When a Σ11(113) grain boundary in Cu with C in hole 1, in a 3-fold cell is calculated with PET-MAD (a learned potential), the grain boundary segregation energy per defect is -0.685 eV, the boundary energy γ is -0.00231 J/m^2 and the volume expansion per unit boundary area is 0.216 Å.